formula & space group & case & functional & remark & E_form [eV] \\
\hline
In6Al2P7Sb & R3m & neutral P-on-In antisite (site 4 of 6), 48-atom cell, from the pure elements & r²SCAN & - & 1.08 \\
CsCl-type RhGa & - & neutral Rh vacancy, 32-atom supercell, Rh-rich conditions & vdW-DF2 & doubtful: it includes the strain energy of another functional's geometry & -0.14 \\
orthorhombic Mg2Pd3Cu3 & Pmmm, #47 & neutral Cu vacancy (next to 4 Cu, 4 Mg and 4 Pd), 32-atom supercell, referenced to the pure elements & HSE & doubtful: it includes the strain energy of another functional's geometry & 0.91 \\
KBiSSe & R3m & neutral Se-on-S antisite, 28-atom cell, from the pure elements & PET-OMat-S (machine-learned potential) & - & 0.04 \\
hexagonal YNi3AlB & P6/mmm, #191 & neutral Y vacancy (next to 6 Al, 12 Ni and 2 Y), 36-atom supercell, referenced to the pure elements & optPBE-vdW & doubtful: it includes the strain energy of another functional's geometry & 1.06 \\
rhombohedral BaCuZnAl & R3m, #160 & neutral H at an interstitial site, 32-atom supercell, referenced to the pure elements & GGA-PBEsol & - & -0.68 \\
monoclinic Ca2TiVO6 & C2/m, #12 & neutral Ti vacancy, 40-atom supercell, referenced to the pure elements & GGA-PBEsol & - & 6.98 \\
tetragonal CaIr2In7 & I4/mmm, #139 & neutral Ir vacancy, 30-atom supercell, referenced to the pure elements & r2SCAN+rVV10 & - & 0.76 \\
trigonal Sr3Fe2SnO9 & P-3, #147 & neutral O vacancy (next to 2 Fe), 45-atom supercell, referenced to the pure elements & GGA-PBEsol & - & 1.60 \\
orthorhombic La2Cu3Ge & Fmmm, #69 & neutral Ge-on-Cu antisite (site 2 of 2), 36-atom supercell, referenced to the pure elements & r2SCAN+SOC & doubtful: it includes the strain energy of another functional's geometry & -1.33 \\
Sc6As3PS2 & C2/m & neutral P-on-As antisite (site 1 of 2), 36-atom cell, from the pure elements & GGA-PBEsol & - & -0.34 \\
Nb2WCrC2 & P4mm & neutral C interstitial, 24-atom cell, from the pure elements & HSE & doubtful: it includes the strain energy of another functional's geometry & 1.09 \\